DFT results

At the LDA+U level, ordered Ta0.5Nb0.5VO5 (space group #38) shows a hole mass (harmonic mean over directions) of 1.776 m_e.
According to GGA-PBE, KYTi2O6 (space group #38) (cell parameters taken from KLaTi2O6) has a hole mass (harmonic mean over directions) of 1.415 m_e.
At the r²SCAN level, KMgLuH6 (space group #156) shows a hole mass (harmonic mean over directions) of 0.399 m_e.
At the GLLB-SC level, Ge2Y2Te5 (space group P-3m1) (-1% uniaxial strain along [1-100]) shows a hole mass (harmonic mean over directions) of 0.668 m_e.
According to PW91, ordered K0.5Na0.5H2N (space group #6) (remark: doubtful) has a hole mass (harmonic mean over directions) of 1.353 m_e.
At the GFN1-xTB (tight binding) level, Zr3PtS8 (space group #166) (ε_biax = -2% in the (11-20) plane) shows a hole mass (harmonic mean over directions) of 1.092 m_e.
According to GGA-PBE, Mg5ZnO6 (space group #10) has a hole mass (harmonic mean over directions) of 1.253 m_e.
At the r²SCAN level, ordered Mg0.2Zn0.8O (space group #12) (remark: doubtful) shows a hole mass (harmonic mean over directions) of 0.891 m_e.
According to GGA-PBEsol, NaLaZr2O6 (space group #121) has a hole mass (harmonic mean over directions) of 1.248 m_e.
According to r²SCAN, ordered GaP0.2As0.8 (space group #8) has a hole mass (harmonic mean over directions) of 0.143 m_e.
At the r²SCAN level, InAlO3 (space group #194) shows a hole mass (harmonic mean over directions) of 1.484 m_e.
According to GGA-PBE, CdHg5Te6 (space group #5) (ε_biax = +2% in the (001) plane) has a hole mass (harmonic mean over directions) of 0.635 m_e, an energy relative to the unstrained cell of 2.274 meV/atom and a mean in-plane stress, positive in tension of 0.535 GPa.
According to LDA, V2Mo2O11 (space group #166) (remark: doubtful) has a hole mass (harmonic mean over directions) of 2.007 m_e.
According to WC, a sheet of ZrSSe (+1.6% biaxial strain in its plane) has a hole mass (harmonic mean over directions) of 0.201 m_e, an energy relative to the unstrained cell of 4.713 meV/atom and a mean in-plane stress, positive in tension of 1.325 N/m.
At the PBE+D3(BJ) level, W3MoSe8 (space group Imm2) (+1% biaxial strain in the (001) plane, other dimensions held) shows a hole mass (harmonic mean over directions) of 0.892 m_e, an energy relative to the unstrained cell of 1.566 meV/atom and a mean in-plane stress, positive in tension of 1.345 GPa.
According to rVV10, Ge2As2Te5 (space group #164) (ε_biax = -1.2% in the (0001) plane) has a hole mass (harmonic mean over directions) of 0.134 m_e.